pristine (100) facet of Cu, ordered monolayer of the alkyne C6H10 (R-C≡CH → RCC* + ½ H2, R = butyl); r2SCAN+rVV10 on rev-vdW-DF2 geometries (remark: this kind of calculation missed its lab check); packing density with the lowest energy per molecule (out of 3.94, 4.51 and 5.26) 3.94 molecules/nm²
pristine (0001) facet of Co, ordered monolayer of the amine C6H7N (R-NH2 → RNH2*, R = phenyl); rev-vdW-DF2 (remark: this kind of calculation missed its lab check); packing density with the lowest energy per molecule (out of 3.17, 3.81 and 4.76) 3.17 molecules/nm²
pristine (111) facet of Au, ordered monolayer of the phosphonic acid C12H27O3P (R-PO(OH)2 → RPO3* + H2, R = dodecyl); rev-vdW-DF2 (remark: this kind of calculation missed its lab check; without the herringbone reconstruction); packing density with the lowest energy per molecule (out of 3.43, 3.92 and 4.58) 3.92 molecules/nm²
clean monoclinic ZrO₂(1̄11), ordered monolayer of the carboxylic acid C11H5F17O2 (R-COOH → RCOO* + H*, R = 1H,1H,2H,2H-perfluorodecyl, H* on a surface anion); r2SCAN+rVV10 on rev-vdW-DF2 geometries (remark: this kind of calculation missed its lab check); packing density with the lowest energy per molecule (out of 2.25 and 3.38) 2.25 molecules/nm²
pristine (110) facet of Mo, ordered monolayer of the phosphonic acid C12H24F3O3P (R-PO(OH)2 → RPO3H* + ½ H2, R = 12,12,12-trifluorododecyl); r2SCAN+rVV10 on rev-vdW-DF2 geometries (remark: this kind of calculation missed its lab check); packing density with the lowest energy per molecule (out of 3.58, 4.09 and 4.77) 4.77 molecules/nm²
clean (0001) facet of α-phase Al₂O₃, ordered monolayer of the thiol C11H24S (R-SH → RS* + H*, R = undecyl, H* on a surface anion); BEEF-vdW on rev-vdW-DF2 geometries (remark: this kind of calculation missed its lab check); packing density with the lowest energy per molecule (out of 2.56, 3.41 and 5.11) 3.41 molecules/nm²
pristine (0001) facet of Ru, ordered monolayer of the carboxylic acid C5H10O2 (R-COOH → RCOO* + ½ H2, R = butyl); rev-vdW-DF2 (remark: this kind of calculation missed its lab check); packing density with the lowest energy per molecule (out of 3.97, 4.54 and 5.29) 4.54 molecules/nm²
clean monoclinic HfO₂(001), ordered monolayer of the thiol C18H38S (R-SH → RS* + H*, R = octadecyl, H* on a surface anion); r2SCAN+rVV10 on rev-vdW-DF2 geometries (remark: this kind of calculation missed its lab check; at one density or more, includes a rearrangement of the surface); packing density with the lowest energy per molecule (out of 2.53 and 3.79) 3.79 molecules/nm²
pristine (111) facet of Ag, ordered monolayer of the thiol C6H5F9S (R-SH → RS* + ½ H2, R = 1H,1H,2H,2H-perfluorohexyl); rev-vdW-DF2 (remark: this kind of calculation missed its lab check; without the metal adatoms that real thiolates bind); packing density with the lowest energy per molecule (out of 2.32, 2.78 and 3.47) 2.32 molecules/nm²
pristine Cu₂O(111), ordered monolayer of the carboxylic acid C13H26O2 (R-COOH → RCOO* + H*, R = dodecyl, H* on a surface anion); rev-vdW-DF2 (remark: this kind of calculation missed its lab check; a non-stoichiometric surface may be more stable; at one density or more, not every molecule is bonded to the surface; at one density or more, protons moved, so the layer isn't quite the equation's product; at one density or more, includes a rearrangement of the surface); packing density with the lowest energy per molecule (out of 3.23 and 4.84) 3.23 molecules/nm²
pristine TiN(100), ordered monolayer of the carboxylic acid C3H6O2 (R-COOH → RCOO* + ½ H2, R = ethyl); r2SCAN+rVV10 on rev-vdW-DF2 geometries (remark: this kind of calculation missed its lab check); packing density with the lowest energy per molecule (out of 3.2, 3.74 and 4.48) 4.48 molecules/nm²
bare monoclinic WO3(001), ordered monolayer of the amine C10H6F17N (R-NH2 → RNH2*, R = 1H,1H,2H,2H-perfluorodecyl); rev-vdW-DF2 (remark: this kind of calculation missed its lab check); packing density with the lowest energy per molecule (out of 1.84 and 3.69) 1.84 molecules/nm²
bare Ta(110), ordered monolayer of the carboxylic acid C9H18O2 (R-COOH → RCOO* + ½ H2, R = octyl); optB88-vdW on rev-vdW-DF2 geometries (remark: this kind of calculation missed its lab check; at one density or more, a carboxylate has bent over, and binds through its carbon too); packing density with the lowest energy per molecule (out of 3.72, 4.35 and 5.21) 3.72 molecules/nm²
pristine (110) facet of W, ordered monolayer of the carboxylic acid C3H6O2 (R-COOH → RCOO* + ½ H2, R = ethyl); optB88-vdW on rev-vdW-DF2 geometries (remark: this kind of calculation missed its lab check; at one density or more, a carboxylate has bent over, and binds through its carbon too); packing density with the lowest energy per molecule (out of 3.54, 4.04 and 4.72) 4.72 molecules/nm²
bare anatase TiO₂(101) slab, ordered monolayer of the phosphonic acid C12H11O3P (R-PO(OH)2 → RPO3H* + H*, R = biphenyl-4-yl, H* on a surface anion); optB88-vdW on rev-vdW-DF2 geometries (remark: this kind of calculation missed its lab check; at one density or more, not every molecule is bonded to the surface; at one density or more, protons moved, so the layer isn't quite the equation's product); packing density with the lowest energy per molecule (out of 2.58, 3.45 and 5.17) 3.45 molecules/nm²
hydroxylated α-quartz SiO₂(0001) (9.7 geminal silanols/nm²), ordered monolayer of the silanetriol C6H8O3Si (O-H* + R-Si(OH)3 → O-Si(OH)2R* + H2O, R = phenyl); r2SCAN+rVV10 on rev-vdW-DF2 geometries (remark: this kind of calculation missed its lab check; the silanes aren't cross-linked; at one density or more, includes a rearrangement of the surface); packing density with the lowest energy per molecule (out of 3.25 and 4.87) 4.87 molecules/nm²